Calculated properties

PBE0-D3(BJ)/SMD//B3LYP-D4 predicts that the aqueous oxidation of the Si-H bond of SiH(NH2)2-H (a cluster model of hydrogen-rich nitride or polysilazane) by HO2⁻ (3 further explicit waters, etchant at 1 mol/L, an alternative to the lowest path found, multistep oxidation) (remark: this method missed its lab check) has a maximum Gibbs energy rise from the reactants or any minimum to a later transition state at 25 °C of 52.4 kJ mol⁻¹.
ωB97M-V/SMD//B3LYP-D4 gives the aqueous cleavage of the Sn-O bond of Sn(CH3)(OH)2-OSn(OH)2CH3 (a cluster model of a tin-oxo resist) by Cl⁻ (3 additional explicit water molecules, 1 M etchant, pathway in which the metal first binds the incoming group) (remark: this method missed its lab check; the metal has fewer neighbors than in many solids, so may react far more easily than its film; the metal may hold too few waters; ωB97M-V's barriers on metals are below measured ones; forms with a further bridge, which can be much lower, were left out) a maximum Gibbs energy rise from the reactants or any minimum to a later transition state at 25 °C of 25.9 kJ mol⁻¹ and a log10 of the per-bond transition state theory rate in s⁻¹ at 25 °C in 1 M etchant of 8.3.
r2SCAN-D4/SMD//B3LYP-D4 gives the aqueous cleavage of the Si-C bond of SiF3-CH2SiH3 (a cluster model of SiC or SiCO) by F⁻ with NH4⁺ (microsolvated by 3 additional H2O, c(preassociated etchant) = 1 mol/L, associative path) (remark: this method missed its lab check) an overall free-energy barrier ΔG‡ (25 °C, largest climb from the reactants or any earlier minimum, even an off-pathway one) of 106.9 kJ mol⁻¹ and a log10(k_Eyring/s⁻¹) per bond at 25 °C with 1 mol/L pre-associated etchant of -5.9.
LC-ωPBE-D3(BJ)/SMD//B3LYP-D4 gives aqueous Ge-O scission with HF2⁻ as the etching species (Ge(OH)3-OGe(OH)3 cluster for GeO2) (associative pathway, 4 additional explicit waters, etchant concentration 1 mol/L) (remark: this method missed its lab check) a maximum Gibbs energy rise from the reactants or any minimum to a later transition state at 25 °C of 26.8 kJ mol⁻¹ and a log10 of the per-bond transition state theory rate in s⁻¹ at 25 °C in 1 M etchant of 8.1.
ωB97M-V/SMD//B3LYP-D4 predicts that the aqueous Hf(OH)3-OHf(OH)3 + H3PO4 reaction (Hf–O cleavage, HfO2 cluster model) (with 1 additional explicit H₂O, etchant 1 mol/L, path beginning with the incoming ligand binding to the metal) (remark: this method missed its lab check; the metal has fewer neighbors than in many solids, so may react far more easily than its film; the metal may hold too few waters; ωB97M-V's barriers on metals are below measured ones; forms with a further bridge, which can be much lower, were left out) has an overall free-energy barrier ΔG‡ (25 °C, largest climb from the reactants or any earlier minimum, even an off-pathway one) of 59.7 kJ mol⁻¹ and a log10 of the per-bond transition state theory rate in s⁻¹ at 25 °C in 1 M etchant of 2.3.
LC-ωPBE-D3(BJ)/SMD//B3LYP-D4 gives the aqueous oxidation of the Ge-Ge bond of Ge(OH)2F-GeH3 (a cluster model of germanium) by peracetic acid (3 further explicit waters, etchant at 1 mol/L, a second alternative to the lowest path found, multistep oxidation) (remark: this method missed its lab check; ωB97M-V's barriers for Ge and SiGe are far above those from measured etch rates) a maximum Gibbs energy rise from the reactants or any minimum to a later transition state at 25 °C of 137.3 kJ mol⁻¹.
ωB97M-V/C-PCM//B3LYP-D4 predicts that Si–C bond cleavage in SiF3-CH2Si(OH)3 (SiC or SiCO cluster model) via acid hydrolysis with H3O⁺ in water (associative pathway, 3 additional explicit waters, etchant concentration 1 mol/L) (remark: this method missed its lab check; probably too high, as the hydronium must stay beside the bond) has a maximum Gibbs energy rise from the reactants or any minimum to a later transition state at 25 °C of 198.1 kJ mol⁻¹ and a log10 of the per-bond transition state theory rate in s⁻¹ at 25 °C in 1 M etchant of -21.9.
LC-ωPBE-D3(BJ)/SMD//B3LYP-D4 predicts that the aqueous cleavage of the Ge-Ge bond of Ge(GeH3)(OH)F-GeH3 (a cluster model of germanium) by water (3 further explicit waters, in pure water, an alternative to the lowest path found, direct path with no adduct) (remark: this method missed its lab check; ωB97M-V's barriers for Ge and SiGe are far above those from measured etch rates) has a maximum Gibbs energy rise from the reactants or any minimum to a later transition state at 25 °C of 158.7 kJ mol⁻¹.
ωB97M-V/C-PCM//B3LYP-D4 predicts that aqueous Si-O scission with HF2⁻ as the etching species (SiF3-OSiH3 cluster for SiO2) (associative pathway, 4 additional explicit waters, etchant concentration 1 mol/L) (remark: this method missed its lab check) has an overall free-energy barrier ΔG‡ (25 °C, largest climb from the reactants or any earlier minimum, even an off-pathway one) of 35.2 kJ mol⁻¹ and a log10 of the per-bond transition state theory rate in s⁻¹ at 25 °C in 1 M etchant of 6.6.
r2SCAN-D4/SMD//B3LYP-D4 predicts that the aqueous cleavage of the Si-O bond of Si(OH)3-OB(OH)2 (a cluster model of borosilicate glass) by two HF (3 further explicit waters, etchant at 1 mol/L, its parts already together, an alternative to the lowest path found, associative path) (remark: this method missed its lab check) has a maximum Gibbs energy rise from the reactants or any minimum to a later transition state at 25 °C of 48.2 kJ mol⁻¹.
DLPNO-CCSD(T)/CBS//B3LYP-D4 plus ωB97M-V/SMD solvation gives aqueous Si-O scission with HF2⁻ as the etching species (Si(OH)2F-OSiH3 cluster for SiO2) (no further explicit waters, etchant at 1 mol/L, associative path) (remark: this method missed its lab check; with so few waters the barrier may be far off) a maximum Gibbs energy rise from the reactants or any minimum to a later transition state at 25 °C of 36.7 kJ mol⁻¹ and a log10 of the per-bond transition state theory rate in s⁻¹ at 25 °C in 1 M etchant of 6.4.
PBE0-D3(BJ)/SMD//B3LYP-D4 gives acid hydrolysis of the Si–O bond in the SiO2 cluster model SiF3-OSiH3 by aqueous H3O⁺ (associative pathway, 2 additional explicit waters, etchant concentration 1 mol/L) (remark: this method missed its lab check; probably too high, as the hydronium must stay beside the bond) a maximum Gibbs energy rise from the reactants or any minimum to a later transition state at 25 °C of 66.9 kJ mol⁻¹ and a log10 of the per-bond transition state theory rate in s⁻¹ at 25 °C in 1 M etchant of 1.1.
ωB97M-V/C-PCM//B3LYP-D4 predicts that wet etching of the Si-N bond in Si(NH2)2-NH of the ring cluster Si(NH2)2NH(SiH2NH)3 (silicon nitride model) by HF and H3O⁺ (with 3 extra waters treated explicitly, 1 mol L⁻¹ preassembled etchant, via an associative path other than the lowest path identified) (remark: this method missed its lab check; the vibrations don't confirm a saddle; ωB97M-V's Si-N barriers are far below those from measured etch rates) has a maximum Gibbs energy rise from the reactants or any minimum to a later transition state at 25 °C of 55.5 kJ mol⁻¹.
r2SCAN-D4/SMD//B3LYP-D4 gives the cleavage of the Si–N bond of the silicon nitride cluster model SiF3-NHSiH3 by H2SO4 in aqueous solution (microsolvated by 3 additional H2O, c(preassociated etchant) = 1 mol/L, associative path) (remark: this method missed its lab check; counts from a minimum that may not be reached; rough, as its top isn't a saddle; ωB97M-V's Si-N barriers are far below those from measured etch rates) an overall free-energy barrier ΔG‡ (25 °C, largest climb from the reactants or any earlier minimum, even an off-pathway one) of 50.3 kJ mol⁻¹ and a log10(k_Eyring/s⁻¹) per bond at 25 °C with 1 mol/L pre-associated etchant of 4.0.
LC-ωPBE-D3(BJ)/SMD//B3LYP-D4 gives the aqueous-phase reaction of H2O with Si(OH)3-SiH(SiH3)2 (Si cluster model) that breaks the Si-Si bond (+3 explicit H2O, pure H2O, associative, not the lowest path found) (remark: this method missed its lab check) a maximum Gibbs energy rise from the reactants or any minimum to a later transition state at 25 °C of 103.6 kJ mol⁻¹.
r2SCAN-D4/SMD//B3LYP-D4 gives the aqueous cleavage of the Si-O bond of Si(CH3)F2-OSiH3 (a cluster model of a low-k organosilicate) by H3PO4 (3 further explicit waters, etchant at 1 mol/L, an alternative to the lowest path found, associative path) (remark: this method missed its lab check) a maximum Gibbs energy rise from the reactants or any minimum to a later transition state at 25 °C of 58.2 kJ mol⁻¹.
ωB97M-V/SMD//B3LYP-D4 predicts that the Si-H bond of Si(SiH3)2(OH)-H, a model cluster for silicon, oxidized by aqueous H2O2 in the presence of F⁻ (alternative pathway (not the lowest found), stepwise oxidation, +3 explicit H2O, 1 M etchant preassociated) (remark: this method missed its lab check; probably too high, as this functional overestimates saddles with a long O-O bond) has a maximum Gibbs energy rise from the reactants or any minimum to a later transition state at 25 °C of 104.9 kJ mol⁻¹.
DLPNO-CCSD(T)/CBS//B3LYP-D4 plus ωB97M-V/SMD solvation predicts that the aqueous cleavage of the Ge-Si bond of GeH2F-SiH3 (a cluster model of SiGe) by water (3 further explicit waters, in pure water, direct path with no adduct) (remark: this method missed its lab check; ωB97M-V's barriers for Ge and SiGe are far above those from measured etch rates) has a maximum Gibbs energy rise from the reactants or any minimum to a later transition state at 25 °C of 182.7 kJ mol⁻¹ and a log₁₀(k_TST/s⁻¹) per bond (pure H₂O, 25 °C) of -19.2.
PBE0-D3(BJ)/SMD//B3LYP-D4 gives the aqueous cleavage of the Si-H bond of Si(OH)3-H by water (helped by H3PO4) (3 further explicit waters, etchant at 1 mol/L, associative path) (remark: this method missed its lab check) a maximum Gibbs energy rise from the reactants or any minimum to a later transition state at 25 °C of 93.0 kJ mol⁻¹ and a log10 of the per-bond transition state theory rate in s⁻¹ at 25 °C in 1 M etchant of -3.5.
LC-ωPBE-D3(BJ)/SMD//B3LYP-D4 predicts that the aqueous cleavage of the Si-N bond of Si(NH2)3-NH2 (a cluster model of silicon nitride) by F⁻ (6 further explicit waters, etchant at 1 mol/L, associative path) (remark: this method missed its lab check; ωB97M-V's Si-N barriers are far below those from measured etch rates) has a maximum Gibbs energy rise from the reactants or any minimum to a later transition state at 25 °C of 44.0 kJ mol⁻¹ and a log10 of the per-bond transition state theory rate in s⁻¹ at 25 °C in 1 M etchant of 5.1.
ωB97M-V/C-PCM//B3LYP-D4 predicts that the aqueous GeH2(SiH3)-SiH3 + HF reaction (Ge–Si cleavage, SiGe cluster model) (4 additional explicit water molecules, 1 M etchant, direct pathway without adduct formation) (remark: this method missed its lab check; ωB97M-V's barriers for Ge and SiGe are far above those from measured etch rates) has a maximum Gibbs energy rise from the reactants or any minimum to a later transition state at 25 °C of 182.5 kJ mol⁻¹ and a log10 of the per-bond transition state theory rate in s⁻¹ at 25 °C in 1 M etchant of -19.2.
PBE0-D3(BJ)/SMD//B3LYP-D4 predicts that the aqueous cleavage of the Nb-O bond of NbO(OH)2-ONbO(OH)2 (a cluster model of Nb2O5) by acid hydrolysis with H3O⁺ (3 further explicit waters, etchant at 1 mol/L, hydrolysis) (remark: this method missed its lab check; the metal has fewer neighbors than in many solids, so may react far more easily than its film; the metal may hold too few waters; ωB97M-V's barriers on metals are below measured ones; forms with a further bridge, which can be much lower, were left out) has a maximum Gibbs energy rise from the reactants or any minimum to a later transition state at 25 °C of 25.0 kJ mol⁻¹ and a log10 of the per-bond transition state theory rate in s⁻¹ at 25 °C in 1 M etchant of 8.4.
LC-ωPBE-D3(BJ)/SMD//B3LYP-D4 gives the reaction of the F⁻ anion with Si(OH)2F–OSiH3 (model compound for SiO2) that cleaves the Si–O linkage in water (+1 explicit H2O, [etchant] = 1 M, associative route) (remark: this method missed its lab check; with so few waters the barrier may be far off) a maximum Gibbs energy rise from the reactants or any minimum to a later transition state at 25 °C of 67.5 kJ mol⁻¹ and a log10 of the per-bond transition state theory rate in s⁻¹ at 25 °C in 1 M etchant of 1.0.
LC-ωPBE-D3(BJ)/SMD//B3LYP-D4 predicts that the aqueous oxidation of the In-As bond of In(OH)2(H2O)-AsH2 (a cluster model of InAs) by H2O2 with H3O⁺ (3 further explicit waters, etchant at 1 mol/L, its parts already together, a second alternative to the lowest path found, multistep oxidation) (remark: this method missed its lab check; the metal has fewer neighbors than in many solids, so may react far more easily than its film; the metal may hold too few waters; ωB97M-V's barriers on metals are below measured ones) has a maximum Gibbs energy rise from the reactants or any minimum to a later transition state at 25 °C of 137.2 kJ mol⁻¹.
ωB97M-V/C-PCM//B3LYP-D4 predicts that the cleavage of the Si–N bond of the silicon nitride cluster model Si(NH2)2(OH)-NHSiH3 by HF in aqueous solution (associative pathway, 6 additional explicit waters, etchant concentration 1 mol/L) (remark: this method missed its lab check; probably overstates the barrier, as another protonated group would leave first; ωB97M-V's Si-N barriers are far below those from measured etch rates) has a maximum Gibbs energy rise from the reactants or any minimum to a later transition state at 25 °C of 38.2 kJ mol⁻¹ and a log10 of the per-bond transition state theory rate in s⁻¹ at 25 °C in 1 M etchant of 6.1.
ωB97M-V/C-PCM//B3LYP-D4 gives the aqueous-phase oxidation of Si(OH)2F-CH3 at its Si-C bond by H2O2 with F⁻ anion (cluster model of a low-k organosilicate) (3 extra explicit H2O, preassociated etchant at 1 mol/L, multistep oxidation) (remark: this method missed its lab check; probably too high, as this functional overestimates saddles with a long O-O bond) a maximum Gibbs energy rise from the reactants or any minimum to a later transition state at 25 °C of 141.0 kJ mol⁻¹ and a log10(k_Eyring/s⁻¹) per bond at 25 °C with 1 mol/L pre-associated etchant of -11.9.
LC-ωPBE-D3(BJ)/SMD//B3LYP-D4 predicts that hydrolytic Si–O bond scission of Si(OH)3-OH by H3O⁺ in aqueous acid (no further explicit waters, etchant at 1 mol/L, associative path) (remark: this method missed its lab check; with so few waters the barrier may be far off) has a maximum Gibbs energy rise from the reactants or any minimum to a later transition state at 25 °C of 49.8 kJ mol⁻¹ and a log10 of the per-bond transition state theory rate in s⁻¹ at 25 °C in 1 M etchant of 4.1.
LC-ωPBE-D3(BJ)/SMD//B3LYP-D4 gives B–O bond cleavage in B(OH)2-OSi(OH)3 (a borosilicate glass cluster model) by H3PO4 in aqueous solution (4 additional explicit waters, etchant concentration 1 mol/L, associative mechanism, alternative to the lowest-energy path located) (remark: this method missed its lab check) a maximum Gibbs energy rise from the reactants or any minimum to a later transition state at 25 °C of 59.7 kJ mol⁻¹.
DLPNO-CCSD(T)/CBS//B3LYP-D4 plus ωB97M-V/SMD solvation gives the B(OH)2-OSi(OH)3 + OH⁻ reaction in water (B–O cleavage, borosilicate glass cluster model) (no further explicit waters, etchant at 1 mol/L, associative path) (remark: this method missed its lab check; with so few waters the barrier may be far off) a maximum Gibbs energy rise from the reactants or any minimum to a later transition state at 25 °C of 55.4 kJ mol⁻¹ and a log10 of the per-bond transition state theory rate in s⁻¹ at 25 °C in 1 M etchant of 3.1.
ωB97M-V/SMD//B3LYP-D4 gives the oxidation of the Ge–Si bond in the SiGe cluster model GeH3-SiH3 by ClO⁻ in water (single-step oxidation in 1 M etchant, 3 extra water molecules treated explicitly) (remark: this method missed its lab check; only the oxidant's O transfer was searched, and its Cl transfer may be much faster; ωB97M-V's barriers for Ge and SiGe are far above those from measured etch rates) a maximum Gibbs energy rise from the reactants or any minimum to a later transition state at 25 °C of 61.9 kJ mol⁻¹, a log10 of the per-bond transition state theory rate in s⁻¹ at 25 °C in 1 M etchant of 1.9 and a log_10 of the per-bond second-order Eyring rate constant (M⁻¹ s⁻¹) at 25 °C in the dilute limit of 1.9.
ωB97M-V/C-PCM//B3LYP-D4 gives the aqueous cleavage of the Si-H bond of SiH2(CH3)-H (a cluster model of hydrogen-rich SiC or SiCO) by F⁻ (3 additional explicit waters, etchant concentration 1 mol/L, associative mechanism, alternative to the lowest-energy path located) (remark: this method missed its lab check; rough, as a constrained structure stands in for a saddle) a maximum Gibbs energy rise from the reactants or any minimum to a later transition state at 25 °C of 107.3 kJ mol⁻¹.
ωB97M-V/C-PCM//B3LYP-D4 predicts that Ge–Si bond cleavage in GeH(SiH3)(OH)-SiH3 (SiGe cluster model) by HF2⁻ and NH4⁺ in aqueous solution (with 3 additional explicit waters, etchant as a preformed complex at 1 M, direct adduct-free alternative to the lowest pathway located) (remark: this method missed its lab check; ωB97M-V's barriers for Ge and SiGe are far above those from measured etch rates) has a maximum Gibbs energy rise from the reactants or any minimum to a later transition state at 25 °C of 155.0 kJ mol⁻¹.